Simulation summary

1. HfBr4 adsorbate on a hydroxylated α-Al2O3(0001) surface with a bridging OH coverage of 15.3 per nm², coverage 0.73 per nm², intact: HSE06-D3//r2SCAN+rVV10 (remark: not checked against measurements) binding energy to the surface (negative if bound) -3.15 eV
2. CH3I adsorbed on Co/Si-terminated CoSi(100): RPBE//rev-vdW-DF2 (remark: the same calculation in rev-vdW-DF2 missed its lab check) ΔE_ads (negative for stable adsorption) -0.37 eV, E_f [CH4(g)/HI(g)/H2(g) reference] 0.37 eV
3. octafluorocyclobutane adsorbed on Si(100)-(2×1), with one F on each dimer atom, coverage 0.85 per nm², intact: HSE06-D3//r2SCAN+rVV10 (remark: not checked against measurements) binding energy to the surface (negative if bound) -0.23 eV
4. SiH2(NEt2)2 adsorbed on amorphous HfO2 with 6.7 OH per nm², coverage 0.42 per nm², intact: r2SCAN+rVV10 (remark: not checked against measurements; one small patch, and a learned potential made the glass) binding energy to the surface (negative if bound) -1.34 eV
5. GaEt3 adsorbed on Si0.5Ge0.5(100), with OH on each dimer's Si and H on its Ge, on alternate sides of the row, coverage 0.82 per nm², intact: HSE06-D3//r2SCAN+rVV10 (remark: not checked against measurements; one random arrangement of the alloy) binding energy to the surface (negative if bound) -1.14 eV
6. RuCp2 adsorbed on fluorinated bixbyite In2O3(111), with 3.4 bridging F per nm², coverage 0.56 per nm², intact: RPBE-D3//r2SCAN+rVV10 (remark: not checked against measurements) binding energy to the surface (negative if bound) -0.97 eV
7. chlorine atom adsorbed on an amorphous SiO2 film surface with 4.1 × 10¹⁴ OH/cm², coverage 0.69 per nm²: ωB97M-V//r2SCAN+rVV10 (remark: the same calculation in r2SCAN+rVV10 missed its lab check; one small patch, and a learned potential made the glass; the surface is metastable, as it has a lower form) binding energy to the surface (negative if bound) -0.21 eV, E(adsorbate/surface) − E(surface) − ½E(Cl2) 1.04 eV
8. NH2 adsorbed on β-Si3N4(0001) with 6.0 F and 6.0 NH per nm², coverage 0.67 per nm², intact: HSE06-D3//r2SCAN+rVV10 (remark: not checked against measurements) binding energy to the surface (negative if bound) -0.34 eV
9. CH3CH(CH3)NC(CH3)NC(CH3)CH3 adsorption on Ni-terminated δ-Ni2Si(100), axes ordered b < a < c: RPBE//rev-vdW-DF2 (remark: the same calculation in rev-vdW-DF2 missed its lab check) ΔE_ads (negative for stable adsorption) -0.60 eV, E_f [CH4(g)/NH3(g)/H2(g) reference] 8.71 eV
10. W(CO)6 adsorbate on a clean RuAl(110) substrate, coverage 1.00 per nm², intact: r2SCAN+rVV10 (remark: this method missed its lab check; at best metastable, as a reacted form is lower in r2SCAN+rVV10) binding energy to the surface (negative if bound) -3.75 eV
11. InMe3 adsorbed on hydroxylated rutile SnO2(110), with 4.7 terminal OH and 4.7 bridging OH per nm², coverage 0.78 per nm², intact: rev-vdW-DF2//r2SCAN+rVV10 (remark: not checked against measurements; depends on the slab's thickness; at best metastable, as a reacted form is lower in r2SCAN+rVV10) binding energy to the surface (negative if bound) -0.68 eV
12. HN(CH3)2 adsorbed on Si-terminated IrSi(011) (axes b < a < c): RPBE//rev-vdW-DF2 (remark: the same calculation in rev-vdW-DF2 missed its lab check) ΔE_ads (negative for stable adsorption) -0.90 eV, E_f [CH4(g)/NH3(g)/H2(g) reference] 1.29 eV
13. HCN adsorbed on Ir(211): rev-vdW-DF2 (remark: this method missed its lab check) ΔE_ads (negative for stable adsorption) -2.01 eV, E_f [CH4(g)/NH3(g)/H2(g) reference] 1.20 eV
14. AlH(CH3)I adsorbate on γ-phase TiAl(110) with Al termination: optB88-vdW//rev-vdW-DF2 (remark: the same calculation in rev-vdW-DF2 missed its lab check; some starts fell apart, so it may be short-lived) ΔE_ads (negative for stable adsorption) -1.88 eV, formation energy (reference phases: Al(s), CH4(g), HI(g), H2(g)) -1.98 eV
15. Ta(NMe2)5 adsorbed on a free monolayer of WSe2, coverage 0.66 per nm², intact: r2SCAN+rVV10 (remark: not checked against measurements) binding energy to the surface (negative if bound) -0.79 eV
16. Ru(EtCp)2 adsorbed on Ru(0001) precovered with 5.0 H per nm², 1.59 nm² cell: RPBE//rev-vdW-DF2 (remark: the same calculation in rev-vdW-DF2 missed its lab check on clean surfaces; the search may have missed a lower arrangement of the layer) ΔE_ads (negative for stable adsorption) 0.60 eV, change in adsorption energy relative to the clean surface (positive = weaker binding) 0.03 eV
17. CH3 on the Al/Rh-terminated (110) surface of RhAl: RPBE//rev-vdW-DF2 (remark: the same calculation in rev-vdW-DF2 missed its lab check) ΔE_ads (negative for stable adsorption) -1.36 eV, formation energy referenced to gas-phase CH4 and H2 1.02 eV
18. BCl3 adsorbate on a bare m-ZrO2(-111) slab, coverage 0.75 per nm², intact: RPA+rSE@PBEsol//r2SCAN+rVV10 (remark: not checked against measurements) binding energy to the surface (negative if bound) -2.73 eV
19. SiH2(CH3)2 on Cu(111): optB88-vdW//rev-vdW-DF2 (remark: the same calculation in rev-vdW-DF2 missed its lab check) ΔE_ads (negative for stable adsorption) -0.42 eV, E_f [CH4(g)/SiH4(g)/H2(g) reference] 0.05 eV
20. AlMe2(OiPr) adsorbed on hydroxylated hexagonal La2O3(0001), with 10.0 OH per nm², coverage 0.83 per nm², intact: ωB97M-V//r2SCAN+rVV10 (remark: not checked against measurements; one of several forms of this termination; counts from the monomer, though the vapour can be largely dimers; the surface is metastable, as it has a lower form) binding energy to the surface (negative if bound) -2.96 eV
21. SiCl2 adsorbed on Si/Ti-terminated C54-TiSi2(131) (axes a < b < c): RPBE//rev-vdW-DF2 (remark: the same calculation in rev-vdW-DF2 missed its lab check; some starts fell apart, so it may be short-lived) ΔE_ads (negative for stable adsorption) -2.53 eV, E_f [HCl(g)/SiH4(g)/H2(g) reference] -2.61 eV
22. atomic chlorine adsorbed on molybdenum (110) with oxygen preadsorbed at 10.7 atoms/nm², 1.12 nm² cell: rev-vdW-DF2 (remark: this method missed its lab check on clean surfaces; the layer has a lower arrangement that the search missed) ΔE_ads (negative for stable adsorption) -4.00 eV, change in adsorption energy relative to the clean surface (positive = weaker binding) 0.42 eV
23. EtSH adsorbed on bare amorphous InGaZnO4, coverage 0.86 per nm², intact: HSE06-D3//r2SCAN+rVV10 (remark: not checked against measurements; one small patch, and a learned potential made the glass; at best metastable, as a reacted form is lower in r2SCAN+rVV10) binding energy to the surface (negative if bound) -1.16 eV
24. HCN adsorbed on Si-terminated hexagonal MoSi2(10-11): r2SCAN+rVV10//rev-vdW-DF2 (remark: the same calculation in rev-vdW-DF2 missed its lab check) ΔE_ads (negative for stable adsorption) -2.28 eV, E_f [CH4(g)/NH3(g)/H2(g) reference] 1.30 eV